1. Al [Fm-3m], Fe on Al's site at the coherent twin boundary on (111): DFT-r2SCAN (remark: not checked against measurements; the reference site may not be converged) E$_{seg}$ at the site nearest the fault plane, negative for binding 0.013 eV, minimum segregation energy among sites near the fault, negative if attractive 0.005 eV
2. Ru [P63/mmc], Si on Ru's site at the coherent twin boundary on (10-11): PBEsol on r²SCAN geometries (remark: not checked against measurements) segregation energy at the smaller site in the fault plane (negative = bound) -0.788 eV
3. Al$_3$Sc (scandium trialuminide) [Pm$\bar{3}$m, no. 221], substitutional Mo on the Sc site at a superlattice intrinsic stacking fault on the (111) plane, with a shift of 1/3[-1-12]: PBEsol on r²SCAN geometries (remark: not checked against measurements) E$_{seg}$ at the site nearest the fault plane, negative for binding -0.181 eV
4. SiC (silicon carbide) [P6$_3$mc, no. 186], one B atom replacing one Si atom at the (5,3)-type triple Shockley SF on (0001), 4H polytype, Zhdanov numbers counted towards the Si face, charge -1: r²SCAN (VASP) (remark: not checked against measurements; uncertain by about 0.01 eV from the potential step across the fault) segregation energy (on the site nearest the fault plane, negative if bound, from the bulk's hexagonal site, from the side of the polar fault on which the guest's energy is lower) 0.110 eV, segregation energy (on the lowest site near the fault, negative if bound, from the bulk's hexagonal site, from the side of the polar fault on which the guest's energy is lower) 0.067 eV
5. Ir [Fm-3m], interstitial C at the coherent twin boundary on (111): PBEsol on r²SCAN geometries (remark: not checked against measurements) defect–fault interaction energy at the energetically preferred fault site, negative if attractive 0.140 eV, minimum segregation energy among sites near the fault, negative if attractive 0.037 eV
6. NiAl (nickel monoaluminide) [Pm$\bar{3}$m, no. 221], W substituting for Al at the (112) antiphase boundary, with a shift of 1/2[11-1]: RPBE on r²SCAN geometries (remark: not checked against measurements) E$_{seg}$ at the site nearest the fault plane, negative for binding -0.495 eV
7. TaSi$_2$ (tantalum disilicide) [P6$_2$22, no. 180], V replacing Ta at a stacking fault with (0001) fault plane, with a shift of 1/6[2-1-10]: DFT-r2SCAN (remark: not checked against measurements) E$_{seg}$ at the site nearest the fault plane, negative for binding 0.179 eV, minimum segregation energy among sites near the fault, negative if attractive 0.031 eV, Δγ per 1% of sites (dilute random solution estimate) 0.1 mJ/m²
8. one Br atom replacing one Si atom 1.5 Å under the Si-terminated (011) face of IrSi, axes b < a < c: rev-vdW-DF2 (remark: this method missed its lab check on pure metals; metastable, as the impurity lies over 1 eV lower away from the site; reference state: a whole plane shifted sideways, so it may depend on the slab's size) energy of the impurity at this site relative to the same kind of site 4.5 Å deep (negative means more stable here) -0.01 eV